Compound	Symmetry	System	Theory	Remark	Hole mass (harmonic mean over directions) [m_e]
SnSiO4	Pc	+2% biaxial strain in the (001) plane, other dimensions held	TPSS	doubtful	4.041
Li4SiCO6	C2	-	WC	doubtful: it relaxed to a cell whose proportions differ from the given one's by over 8%	4.870
SiZr2TiO8	C2/m	-	r2SCAN meta-GGA	-	1.988
ZrGeSi4N8	Pm	-1.2% biaxial strain in the (001) plane	GFN1-xTB (tight binding)	doubtful	2.228